| compound | symmetry | system | experimental value | theory | remark | result |
|---|---|---|---|---|---|---|
| C14 Laves phase KAu₂ | - | - | - | r²SCAN | - | phonon-limited resistivity at 300 K along the best direction in r2SCAN 20.10 μΩ cm; ratio of the highest to the lowest resistivity by direction in r2SCAN 1.04; phonon-limited resistivity at 77 K by Ziman's formula in r2SCAN 4.79 μΩ cm; rise of the phonon-limited resistivity with temperature at 300 K in r2SCAN 0.338 % per K; Drude lifetime of the electrons at 300 K in r2SCAN 10.0 fs; plasma energy in r2SCAN 4.86 eV |
| monoclinic Sr₂YbNb₄O₈Te | P2₁/m | - | - | PBEsol | - | formation energy -2.6 eV per atom |
| gamma-indium(III) selenide | P6₁ | - | - | r²SCAN+rVV10 | - | shear modulus 14 GPa; Young's modulus 35 GPa |
| Zr2Nb2Zn | I4/mmm | - | - | r²SCAN | - | density 7.49 g/cm³; energy above competing phases 9 meV/atom; cohesive energy 5.25 eV/atom; states at Fermi level 1.11 per eV per atom |
| monoclinic Cd₂Te₃O₈ | C2 | - | - | r²SCAN | - | density 5.07 g/cm³; energy above competing phases 55 meV/atom; cohesive energy 3.59 eV/atom |
| Ti4N4F | I4/mmm | double counting: following, bands: r2scan, kelvin: 600, wavelength: 633 | - | r²SCAN+DMFT at 600 K with no U on the anions, paramagnetic, from the conductivity under 0.5 eV | - | plasma energy of the conductivity under 0.5 eV by DMFT 4.92 eV |
| ZnI2Cl | C2 | - | - | r²SCANh | without LO-TO splitting | highest zone-center phonon 277 cm⁻¹ |
| monoclinic ZrNF (zirconium nitride fluoride) | P2₁/c | - | - | r²SCAN | - | density 5.43 g/cm³; energy above competing phases -100 meV/atom; cohesive energy 6.62 eV/atom |
| triclinic BaSr₃SnS₅ | P1 | - | - | r²SCAN+rVV10 | - | shear modulus 28 GPa; Young's modulus 69 GPa |
| tetragonal LaIrSi₃ | I4mm | - | - | r²SCAN | - | formation energy -0.9 eV per atom |
| orthorhombic CaSbS₂F | Pca2₁ | ISPIN = 1 | - | r²SCAN+rVV10 | - | density 3.90 g/cm³; cohesive energy 4.36 eV/atom |
| monoclinic Sr₄CdSi₇ | C2 | - | - | linear response in r²SCAN | - | electron-phonon coupling λ 0.44 |
| AgMn4O8 | Cm | - | - | r²SCAN | - | magnetic moment 0.1 μB per atom |
| trigonal Au₂Zn₃ | P3̄m1 | - | - | r²SCAN+rVV10 | - | formation energy -0.2 eV per atom |
| tetragonal CdIn | I4₁md | wavelength: 633, thickness: 10 | - | PBEsol | - | least plasma energy over polarisations 7.94 eV; ratio of the second-greatest to the greatest of the three principal plasma energies 0.92; reflectance at 633 nm 87 %; plasmonic quality −ε1/ε2 at 633 nm 2.11; lightness L* 95; redness a* 0.00 |
| tetragonal ErCo₂B₂ | I4/mmm | - | - | r²SCAN | 4f levels left out | theoretical band gap 0.0 eV |
| LaBi2Te4I | P3m1 | - | - | HSE06 | - | theoretical least direct gap 1.26 eV |
| tetragonal CsCuO | I4₁/amd | - | - | r²SCAN | - | formation energy -1.0 eV per atom |
| hexagonal CaSe (calcium selenide) | P6₃/mmc | - | CaSe (Fm-3m): density 3.8 g/cm³, cohesive energy 776 kJ/mol (heats of formation) | r²SCAN | - | density 3.73 g/cm³; energy above competing phases 77 meV/atom; cohesive energy 4.55 eV/atom |
| rhombohedral Mg₂PtAuSnSb | R3m | - | - | r²SCAN+rVV10 | - | energy above competing phases 2 meV/atom |
| cubic Ba₂TiNbO₆(210) slab | Fm3̄m | - | - | r²SCAN | - | surface energy 1.3 J/m² |
| monoclinic SnSiTe₂ | Cm | - | - | HSE06, on the structure from r²SCAN+rVV10, of the electrons alone, at long wavelengths | - | birefringence in HSE06 0.691; refractive index in HSE06 6.539 |
| CuPt-ordered InGaP2 | R3m | - | band gap 1.85 eV (CuPt-ordered, 298 K, ordered alloy, smallest gap observed) | TASK | - | theoretical band gap 1.7 eV |
| monoclinic CrNbO₄ (chromium niobate) | C2/m | - | - | r²SCAN+U | - | density 4.62 g/cm³; energy above competing phases -19 meV/atom |